We ran PBEsol on the band of the bend of OH bonded to Si (the lower in wavenumber of 2 such; one mode per cell) at the reacting site after the step O-Ru(EtCp)* + N2H4 → O-Ru(NHNH2)* + EtCpH (earlier: Ru(EtCp)(dmpd) binds at O-H and loses dmpd as Hdmpd; dmpd = 2,4-dimethylpentadienyl) on α-cristobalite SiO2(101) with a single-silanol density of 4.9 nm⁻² (supercell cross-section 1.6 nm²) (remark: such values missed their lab check in r2SCAN+rVV10; the product may have lower forms) and found that its harmonic wavenumber is 1081 cm⁻¹.
We ran r2SCAN on r2SCAN+rVV10 geometries on a surface O atom (bonded to 2 Hf, and to Ti of the adsorbate; 0.7 Å below the adsorbate-free surface's top heavy atom) beside the adsorbed product of the step O-H* + O-Ti(OiPr)3* → (O)2Ti(OiPr)2* + iPrOH (earlier: Ti(OiPr)4 binds at O-H and loses OiPr as iPrOH) on hydroxylated monoclinic HfO2(-111), with 2.3 terminal OH and 2.3 bridging OH per nm² (coverage 0.76 per nm²) (remark: the product may have lower forms) and found that its ground-state QTAIM charge of O is -1.26 e and its Bader charge of O with the core hole (hole charge included) is -0.78 e.